Formula & Case & Method & Remark & Initial-state In 1s binding-energy shift (relative to its element's mean in the defect-free film) [eV] & Initial-state In 1s binding-energy shift (relative to the same atom without the defect) [eV] \\
\hline
non-crystalline InGaZnO$_4$ formed by cooling at 3 kelvin per picosecond & In atom (bonded to 6 O; 3.85 Å from the defect) at an O vacancy holding one H (charge +1; as H on metal; the missing O was bonded to 2 In and 1 Ga; nearest metals Ga at 1.9 Å, In at 2.0 Å, In at 2.4 Å, Ga at 3.3 Å and Zn at 3.4 Å) & r2SCAN & not checked against measurements; a learned potential made the glass; without the cell's charged background, about 0.2 eV higher per unit of positive charge; with the core hole its sign may differ & 0.31 & 0.06 \\